First-principles data

one H sitting in an O vacancy of amorphous In-Sn oxide having In:Sn = 5:1 (site average, EF at the conduction-band edge, referenced to ½O2 and ½H2) was studied in DD-PBE0 (remark: a learned potential made the glass; not checked against measurements), where its formation energy (charge +1) equals 2.72 eV. Within ωB97X-D3(BJ), the transition state of the gas-phase silylation MoH2(EtCp)2 + SiH4 → MoH2(EtCp)(SiH3) + EtCpH (singlet path; EtCpH: 1-ethylcyclopentadiene) is found to have a H-C distance (forming bond) of 1.61 Å and a H-C Mayer bond order (forming bond) of 0.29. The reaction O-H* + WF6 → O-WF5* + HF (first ligand exchange) on hydroxyl-covered (0001) face of hexagonal La2O3 with an areal density of 10.0 OH nm⁻² (1.20 nm² supercell) was studied in RPBE//r2SCAN+rVV10 (remark: not checked against measurements; other bonds change too), where its reaction energy (from the separated reactants to the separated products) equals -1.04 eV, its reaction energy (from the separated reactants to the adsorbed products, before desorption) equals -1.25 eV and its desorption energy of the gaseous product equals 0.21 eV. the polar Pca2₁ phase of HfO2 with 6.25 cat.% Sc and 3.12 cat.% Mo (fully relaxed, one Hf29Sc2MoO64 SQS, uniform switching through the tetragonal P4_2/nmc structure) was studied in r2SCAN (remark: the same calculation in r2SCAN+rVV10 missed its lab check; real films switch at far lower fields), where its intrinsic coercive field from the path's steepest slope (forward) equals 14.7 MV/cm and its intrinsic coercive field from the path's steepest slope (backward) equals 16.3 MV/cm. A Ga atom (neighbours O at 1.82, 1.84, 1.85 and 1.88 Å; nearest metal Zn at 2.98 Å; 4.24 Å from the defect) at an O vacancy with one H 2.7 Å away (charge 0; as H on metal; the missing O was bonded to 1 In, 1 Ga and 2 Zn; the metals nearest to the vacant site are Ga at 1.7 Å, In at 2.0 Å, Zn at 2.8 Å, Zn at 3.0 Å and Zn at 3.0 Å) in amorphous mixed oxide of indium, gallium and zinc in the atomic proportions 3:1:2 was studied in r2SCAN (remark: not checked against measurements; a learned potential made the glass; it may ionize in a larger cell; this method's Ga and In couplings were 30 to 70% too small in two measured radicals; the isotropic part lacks core polarization; this form is never the stable one in HSE06), where its isotropic ⁶⁹Ga hyperfine coupling equals 44.5 MHz, its principal ⁶⁹Ga hyperfine value (smallest in size) equals 42.8 MHz, its principal ⁶⁹Ga hyperfine value (middle in size) equals 43.4 MHz and its principal ⁶⁹Ga hyperfine value (largest in size) equals 47.3 MHz. Within transition-state theory on RPBE//r2SCAN+rVV10, the reaction ZrCl4 → ZrCl3* + Cl* (dissociative adsorption) on bare wurtzite ZnO(10-10) (cell area 1.34 nm²) (remark: r2SCAN+rVV10 missed its lab check on barriers) is found to have a log10 of the rate constant of crossing the barrier in s⁻¹ (from the adsorbed state, 100 °C) of 9.3, a log10 of the rate constant of crossing the barrier in s⁻¹ (from the adsorbed state, 200 °C) of 10.1, a log10 of the rate constant of crossing the barrier in s⁻¹ (from the adsorbed state, 300 °C) of 10.6 and a log10 of the rate constant of crossing the barrier in s⁻¹ (from the adsorbed state, 400 °C) of 10.9. Within HSE06+rVV10 on r2SCAN+rVV10 geometries, one Nb atom on free-standing monolayer 1T-SnS2 with two S vacancies, one in each face and as close as they can be (remark: the same calculation in r2SCAN+rVV10 missed its lab check) is found to have an energy relative to the free atom (at the transition state for passing through) of -5.00 eV and an energy relative to an adatom on the pristine sheet (at the transition state for passing through) of 0.37 eV. Within HSE06-D3(BJ) on r2SCAN+rVV10 geometries, a bilayer of GaSe-type Ga2SSe (Se-Ga-Ga-S from the bottom) on PtSe2 midway between AbC AbbA and AbC BccB stacking (stacking sequence read from the bottom up, capital letters denote anions, lattice-matched by strain) (remark: not checked against measurements; sensitive to the layer spacing, which this method didn't relax) is found to have an energy relative to AbC AbbA stacking of 27.95 meV per unit cell. Within HSE06 on r2SCAN geometries, an O atom (bonded to 4 Zn; 3.33 Å from the defect) at an O vacancy (charge 0; the missing O was bonded to 1 Ga and 3 Zn; nearest metals Ga at 1.4 Å, Zn at 1.6 Å, Zn at 2.2 Å, Zn at 2.3 Å and Zn at 3.2 Å) in amorphous ternary oxide containing gallium and zinc in a mole ratio of 1 to 2 (remark: such values missed their lab check; a learned potential made the glass; the sign means little, as η is near 1) is found to have a quadrupole coupling C_Q of ¹⁷O of -2.01 MHz. Within r2SCAN+rVV10, a single Sn adatom on clean NiSi(010) (Pnma setting with b as the shortest axis) (remark: this method missed its lab check on metal adatoms; probably depends on the cell's size; the thin slab distorts; the surface is metastable, as it has a lower form) is found to have an adsorption energy from the free atom (negative if bound) of -4.389 eV. the elementary step CH3OH* → CH3O* + H* on the Ru(0001) surface precovered by 1.9 chd nm⁻² (1.59 nm² cell, chd: 1,3-cyclohexadiene) was studied in RPBE//rev-vdW-DF2 (remark: any barrier to entering the layer is left out), where its energy of the transition state relative to the gas-phase reactant equals 0.81 eV. Within r2SCAN, Ti replacing W in 2H-WS2 (spin-polarized, total moment 0 μB at charge state 0 and 1 μB at charge state -1) (remark: such values missed their lab check) is found to have a relaxation energy (charge 0, from the geometry of charge -1) of 0.01 eV, a Huang Rhys factor (charge 0, from the geometry of charge -1) of 0.21, an effective phonon energy (charge 0, along the 0/-1 configuration coordinate) of 25 meV, a relaxation energy (charge -1, from the geometry of charge 0) of 0.01 eV, a Huang Rhys factor (charge -1, from the geometry of charge 0) of 0.21 and an effective phonon energy (charge -1, along the 0/-1 configuration coordinate) of 25 meV. Within r2SCAN+rVV10, the reaction O-V(NEtMe)3* → O-VH(NEtMe)2* + MeN=CHMe (β-hydride elimination; following O-H* + V(NEtMe)4 → O-V(NEtMe)3* + HNEtMe; the grafted V is bonded to one O of the surface) on silanol-terminated SiO2(101) in the α-cristobalite structure, αOH = 4.9 OH/nm² (single silanols only) (1.63 nm² supercell) is found to have a V-H distance at the transition state (a bond that the reaction forms) of 1.69 Å, a C-H distance at the transition state (a bond that the reaction breaks) of 1.76 Å, a V-N distance at the transition state (a bond that the reaction breaks) of 2.43 Å and a lower bound on the transition state's imaginary frequency of 182 cm-1. Within r2SCAN on HSE06 geometries, Mg replacing Zr adjacent to Ta replacing Zr in monoclinic ZrO2 (space group P21/c) (charge 0, spin 1/2, about C1 symmetry, nucleus: Zr with 7 O at 2.06 to 2.26 Å, 2.26 Å from the atom with the most spin) (remark: this charge is never the stable one; the isotropic part lacks core polarization; in a test radical the isotropic part was over 25% off the all-electron value) is found to have an axial ⁹¹Zr hyperfine coupling b (A∥ = a + 2b) of 0.37 MHz. the reaction CHCCHCO* → CHCCH* + CO* on Rh(100) was studied in harmonic transition-state theory on RPBE//rev-vdW-DF2, where its log10 of the forward rate constant in s⁻¹ (200 °C) equals 6.6, its log10 of the forward rate constant in s⁻¹ (300 °C) equals 7.7, its log10 of the forward rate constant in s⁻¹ (400 °C) equals 8.5, its log10 of the backward rate constant in s⁻¹ (300 °C, per site at unit coverages) equals 0.4 and its log10 of the reaction probability per collision from the gas (300 °C) equals 0.0. Within rev-vdW-DF2, atomic oxygen adsorbed on ZrAl3(110) (D0_23 structure, Al termination) (supercell area of 1.47 nm²) (remark: not checked against measurements; the surface itself rearranges; at best metastable in rev-vdW-DF2; lies above a mixture of thinner and denser layers in rev-vdW-DF2) is found to have a mean formation energy per adsorbate (10.2 per nm², against O2(g)) of -4.36 eV and a mean formation energy per adsorbate (14.3 per nm², against O2(g)) of -4.41 eV. N_O defect near the interface between amorphous Al2O3 and the amorphous InGaZn4O7 beneath it (distance to interface 1 = 6.4 Å, in a-InGaZn4O7, nearest neighbors 1 × Ga, 1 × In, 2 × Zn) was studied in HSE06 (remark: one site in one model; a metastable level; the glass itself may hold the carrier; a nearby site is lower; a lower state of another sort isn't counted; includes a wider rearrangement of the stack; not converged with the cell's size; this method missed its lab check), where its transition level above valence band of amorphous InGaZn4O7 (+5/+4) equals 1.62 eV, its transition level below conduction band of amorphous InGaZn4O7 (+5/+4) equals 0.85 eV, its transition level above valence band of amorphous Al2O3 (+5/+4) equals 1.29 eV and its transition level below conduction band of amorphous Al2O3 (+5/+4) equals 4.15 eV. gaseous dmbd (name: 2,3-dimethyl-1,3-butadiene) was studied in binary-encounter-Bethe (BEB) theory on G0W0 levels//ωB97X-D3(BJ) (remark: not checked against measurements), where its electron-impact ionization rate coefficient (Maxwellian electrons, kT = 2 eV) equals 4.3e-16 m³/s, its electron-impact ionization rate coefficient (Maxwellian electrons, kT = 3 eV) equals 3.3e-15 m³/s, its electron-impact ionization rate coefficient (Maxwellian electrons, kT = 5 eV) equals 2.1e-14 m³/s and its electron-impact ionization rate coefficient (Maxwellian electrons, kT = 10 eV) equals 1.1e-13 m³/s. Within r2SCAN+rVV10, an isolated slab with 5 metal-atom layers built from bulk non-polar Pbcn Hf0.5Zr0.5O2 in the (111) orientation (indexed with a = 4.9 Å, b = 5.7 Å, c = 5.2 Å, Hf and Zr on alternating planes, each surface with 2 NH in place of O per 48 Å²) (remark: not checked against measurements) is found to have an energy of the crystal that it was cut from relative to the bulk monoclinic (P21/c) phase of 131.9 meV per cation. An ordered monolayer of the alcohol C12H26O (R-OH → RO* + ½ H2, R = dodecyl) on pristine Ir(111) (molecular coverage 4.49 nm⁻², 2 per periodic cell) was studied in optB88-vdW on rev-vdW-DF2 geometries (remark: not checked against measurements; a thicker slab probably binds a little more strongly), where its reaction energy per molecule (from the uncoated surface and the gas, negative if favourable) equals -1.39 eV. Within HISS, H_i near the a-Al2O3/1L-MoS2 interface (0.3 Å inside 1L MoS2 from interface #2, 1 O neighbours at charge +1, 1 S neighbours at charge -1) (remark: one site in one model; a metastable level in HSE06; the same calculation in HSE06 missed its lab check) is found to have a transition level above valence band of monolayer MoS2 (0/-1) of 2.01 eV. Sc on Ga's site next to a vacancy of N in wurtzite GaN (space group P63mc) (charge +2, spin 1/2, about Cs symmetry, nucleus: Ga with 3 N at 1.88 to 1.89 Å, 3.35 Å from the atom with the most spin) was studied in HSE06, where its quadrupole coupling eQVzz/h of ⁶⁹Ga equals 92.0 MHz, its field-gradient asymmetry η equals 0.06, its net spin on the atom (in its Voronoi cell) equals 0.120 electrons, its net s spin on the atom (in its PAW sphere) equals -0.001 electrons, its net p spin on the atom (in its PAW sphere) equals 0.024 electrons and its net d spin on the atom (in its PAW sphere) equals 0.008 electrons. Within r2SCAN+rVV10, interstitial H near the interface of amorphous HfO2 on monolayer WS2 (0.4 Å into the monolayer WS2 from interface 1, bonded to 1 O at charge +1, bonded to 1 Hf at charge -1) (remark: one site in one model; shallow levels aren't counted) is found to have a stable charge across the gap of monolayer WS2 of 1 e. polar orthorhombic (Pca21) HfO2 with La on 12.5% of the cation sites and compensating vacancies on 3.12% of the O sites, with the dopants filling adjacent cation planes in turn, normal to the polar phase's b axis (stress-free, Hf28La4O62 cell, single domain, axis 1 the long one and 3 along the polarization as counted from fluorite) was studied in HSE06 (remark: not checked against measurements), where its elastic constant C11 equals 296 GPa, its elastic constant C22 equals 358 GPa, its elastic constant C33 equals 362 GPa, its elastic constant C23 equals 118 GPa, its elastic constant C13 equals 90 GPa and its elastic constant C12 equals 117 GPa.